Within r²SCAN+U+rVV10, Rb3Cd2MnCl9 (P-3m1) is found to have an E above hull of 16 meV/atom and a crystallographic density Dx of 3.51 g/cm³. Within DFT (r2SCAN), Cl3Gd4NS3 (P63mc) is found to have a mean atoms-in-molecules (AIM) charge on Gd of 1.98 e, a mean atoms-in-molecules (AIM) charge on N of -1.70 e, a mean atoms-in-molecules (AIM) charge on S of -1.29 e and a mean atoms-in-molecules (AIM) charge on Cl of -0.78 e.